When tetragonal UAcO4 in P4/mmm is calculated with DFT-r2SCAN (remark: the magnetic order is undecided), the net spin moment is 0.17 Bohr magnetons per atom.
When monoclinic Ca2H2P2O8 in C2 is calculated with DFT-r2SCAN, the net spin moment is 0.00 Bohr magnetons per atom.